Calculated properties

Na3HgF6 (R3) by optPBE-vdW -> formation energy per atom -2.2 eV atom⁻¹
SnZrSe3Te (P3m1) by LDA -> formation energy per atom -0.7 eV atom⁻¹
ScLa2 (I4/mmm) by LDA -> formation energy per atom 0.1 eV atom⁻¹
ordered PbGe0.5Si0.5 (P3m1) by r2SCAN+rVV10 (remark: doubtful: it includes the strain energy of another functional's geometry) -> formation energy per atom 0.4 eV atom⁻¹
TiIrGe (P-6m2) by optB88-vdW -> formation energy per atom -0.6 eV atom⁻¹
Sc3CoAl3SiGe (P-6) by TM -> formation energy per atom -0.8 eV atom⁻¹
HfZrIr2As2 (P-4m2) by RPA@r2SCAN -> formation energy per atom -0.9 eV atom⁻¹
SrZnSn (P63/mmc) by optB88-vdW -> formation energy per atom -0.6 eV atom⁻¹
Al4S2TeSe3 (P1) by GGA-PBEsol -> formation energy per atom -0.8 eV atom⁻¹
Rb2IBrF2 (Cmcm) by rSCAN (remark: doubtful: it includes the strain energy of another functional's geometry) -> formation energy per atom -2.0 eV atom⁻¹
PtPdCuSn (I-4m2) by r2SCAN+SOC -> formation energy per atom -0.4 eV atom⁻¹
ordered Ta1.5Nb0.5Ni (Fmm2) by HSE06 -> formation energy per atom -0.2 eV atom⁻¹
V2TiWS8 (Pmm2) by GGA-PBEsol (remark: doubtful: it includes the strain energy of another functional's geometry) -> formation energy per atom -1.0 eV atom⁻¹
Cu2Pb3GeAs6 (P1) by MACE-MPA-0 (machine-learned potential) -> formation energy per atom 0.1 eV atom⁻¹
BaSrPb2O6 (Imm2) by r²SCAN -> formation energy per atom -1.9 eV atom⁻¹
YCuP2 (I-4m2) by HSE06 -> formation energy per atom -0.9 eV atom⁻¹